Calculated properties

Zn₃Mg₃S₂TeSe₃ in Cm
functional: PET-MAD-S 1.6 (machine-learned potential)
GH: 22.69 GPa
Young's modulus (Voigt–Reuss–Hill average): 59.67 GPa
Γ-point frequency of the computational cell's topmost phonon branch: 358.8 1/cm
enthalpy of mixing ΔH_mix from the Cm end members Mg₃Zn₃S₂Te₄ and Mg₃Zn₃S₂Se₄: 1.934 meV atom⁻¹
Poisson's ratio from the Hill-averaged bulk and shear moduli: 0.315
polycrystalline longitudinal sound velocity: 4.594 km/s